Computed values

trigonal Mg2NaPCl2 (P-3m1) / r²SCAN+rVV10 / energy above the convex hull of competing phases 25 meV/atom
orthorhombic V2MnO5 (Cmcm) / r²SCAN+U / energy above the convex hull of competing phases 24 meV/atom
RbFeBeAs2 (Cmme) / r²SCAN+rVV10 / energy above the convex hull of competing phases -36 meV/atom
orthorhombic CsPS3 (C222_1) / r²SCAN+rVV10 / energy above the convex hull of competing phases 19 meV/atom